First-principles data

compound	theory	remark	result
isolated Ta adatom at the B-type step (triangular microfacet) on Ir(111)	transition-state theory on r²SCAN+rVV10	this method missed its lab check on barriers; the program warned about an electronic state	hop frequency per pathway along the bottom of the step at 25 °C 0.00045 s⁻¹; hop frequency per pathway along the bottom of the step at 100 °C 0.59 s⁻¹; hop frequency per pathway along the bottom of the step at 250 °C 2100 s⁻¹; hop frequency per pathway along the bottom of the step at 400 °C 200000 s⁻¹
single adatom of Pd at a step of type A (square microfacet) on Zn(0001)	transition-state theory on r²SCAN+rVV10	this method missed its lab check on barriers; a lower route may have been missed; the adatom is metastable, as it's lower once it enters or rearranges the surface; the prefactor is assumed, and may be tenfold off	hop frequency per pathway along the bottom of the step at 25 °C 6.4e+08 s⁻¹; hop frequency per pathway along the bottom of the step at 100 °C 5e+09 s⁻¹; hop frequency per pathway along the bottom of the step at 250 °C 5.8e+10 s⁻¹; hop frequency per pathway along the bottom of the step at 400 °C 2.4e+11 s⁻¹
isolated Ir adatom at the B-type step (triangular microfacet) on Zr(0001)	transition-state theory on RPBE with PBEsol's prefactor	the same calculation in r2SCAN+rVV10 missed its lab check on barriers; the program warned about an electronic state; the slab's magnetism may be an artefact; only a scale, as the barrier is under 3 kT	hop frequency per pathway along the bottom of the step at 250 °C 1.3e+11 s⁻¹; hop frequency per pathway along the bottom of the step at 400 °C 2.3e+11 s⁻¹
single adatom of Ni at a step of type A (square microfacet) on Cu(111)	transition-state theory on r²SCAN+rVV10	this method missed its lab check on barriers	hop frequency per pathway along the bottom of the step at 25 °C 390000 s⁻¹; hop frequency per pathway along the bottom of the step at 100 °C 1e+07 s⁻¹; hop frequency per pathway along the bottom of the step at 250 °C 4.2e+08 s⁻¹; hop frequency per pathway along the bottom of the step at 400 °C 3.3e+09 s⁻¹